Computed values

Calculations on MgGeO2 (space group No. 6) with LDA (remark: doubtful: it includes the strain energy of another functional's geometry) yield a ΔHf of -1.83 eV per atom.

Calculations on RuFe2Pt (space group No. 123) with PBEsol yield a ΔHf of -0.02 eV per atom.

Calculations on CaFe2TiO6 (space group R3) with TPSS (remark: doubtful: it includes the strain energy of another functional's geometry) yield a ΔHf of -2.18 eV per atom.

Calculations on Sm2Cr3Ge5 (space group No. 15) with PBE yield a ΔHf of -0.33 eV per atom.

Calculations on ordered Sn2.25Si0.75O4 (space group No. 21) with MACE-MPA-0 (machine-learned potential) yield a ΔHf of -1.85 eV per atom.

With r2SCAN+rVV10, we obtain for LaGaSc2O6 (space group R3) a ΔHf of -3.40 eV per atom.

Calculations on ordered Hf0.5Ti1.5AlC (space group No. 156) with MACE-MPA-0 (machine-learned potential) yield a ΔHf of -0.71 eV per atom.

Calculations on TaVO4 (space group Pmn21) with PBEsol yield a ΔHf of -2.63 eV per atom.